Calculated properties

Within r2SCAN+rVV10, HfI4 on a (2×1)-O overlayer at threefold hollows on Mo(110), θ_O = 1/2 ML (molecular adsorbate, areal density 0.89 nm⁻²) is found to have a surface deformation energy of 0.95 eV, an adsorbate distortion energy of 2.43 eV, an adsorbate-surface interaction energy E_int at the adsorbed geometry of -7.25 eV, a change in nonlocal dispersion energy on adsorption of -1.13 eV, a zero-point vibrational energy difference upon adsorption of 0.02 eV and a highest harmonic vibrational frequency of the adsorbate of 197 cm-1.
Within RPBE ΔSCF on r2SCAN+rVV10 geometries, a surface Al atom (bonded to 6 Ru and 4 Al, and to Ta of the adsorbate; level with the adsorbate-free surface's top heavy atom) beside intact adsorbed TaF5 on pristine RuAl (110) facet (areal coverage of 1.00 per square nanometer) (remark: its lab check passed, but had no case like this) is found to have an Al 2p3/2 binding energy shift relative to the substrate peak of 0.19 eV.
Within HSE06//r2SCAN+rVV10, the reaction O(surface) + Cl2(g) → 2 Cl(surface) + 1/2 O2(g) on chlorine-modified In2O3(111) (bixbyite, bare starting surface, 3.4 substitutions/nm², each replacing one O with 2 Cl) (simulation cell with a 1.78 nm² cross-section parallel to the surface) (remark: not checked against measurements; a rebuilt layer, which a real surface needn't reach) is found to have an average reaction energy from zero to this coverage of -1.35 eV.
skutterudite LaPt4Ge12 (r2SCAN-relaxed structure) was studied in HSE06 + Boltzmann transport with a constant mean free path (remark: the same calculation in r2SCAN missed its lab check), where its ordinary Hall coefficient R0 in the weak-field limit at 295 K (negative for electron-like carriers) equals 2.43 ×10⁻¹⁰ m³/C.
Within LC-ωPBE-D3(BJ)/SMD//B3LYP-D4, Ge–H bond oxidation by peracetic acid (PAA) in water for the Ge(SiH3)2(OH)-H cluster model of SiGe (one-step oxidation, [etchant] = 1 M, 3 extra explicit H2O) (remark: this method missed its lab check) is found to have a Gibbs free energy of the reactant complex relative to the separated reactants at 25 °C of 20.7 kJ mol⁻¹, a ΔG‡ vs separated reactants (Ge–O and H–O formation, Ge–H and O–O cleavage, transfer of 2 H, 25 °C) of 147.4 kJ mol⁻¹ and a relative free energy of the product complex (PC) at 25 °C, with the sum of the isolated reactants set to zero of -368.2 kJ mol⁻¹.
the gas-phase electron-impact dissociative ionization TiF3(NH3) + e⁻ → F⁺ + TiF2(NH3) + 2e⁻ was studied in ωB97M-V//ωB97X-D3(BJ) (remark: not checked against measurements), where its reaction threshold energy from thermochemistry at 0 K equals 23.54 eV.
A surface Ta atom (bonded to H and 5 N; 0.5 Å below the adsorbate-free surface's top heavy atom) beside reacted H2S (split into SH (on Ta) and H (on Ta)) on clean, distorted cubic TaN(100) surface (areal coverage of 0.65 per square nanometer) was studied in RPBE ΔSCF on r2SCAN+rVV10 geometries (remark: its lab check passed, but had no case like this; the thin slab distorts; the surface is metastable, as it has a lower form; the slab is probably too thin, so it may be 0.4 eV off; other products may be lower), where its Ta 4f7/2 binding energy shift relative to the substrate peak equals -0.24 eV.
gaseous Zn(NMe2)2⁺ (doublet, cation of: bis(dimethylamido)zinc) was studied in ωB97X-D3(BJ), where its zero-point energy EZP equals 4.436 eV.